Calculated properties

With r2SCAN+U+rVV10, we obtain for monoclinic CuLiO2 in C2/m, no. 12 (treated as non-magnetic) a mean atomic volume of 9.3 Å³ per atom. Calculations on rhombohedral Cr3GaMn2S8 in R-3m, no. 166 with r2SCAN yield a mean atomic volume of 18.6 Å³ per atom.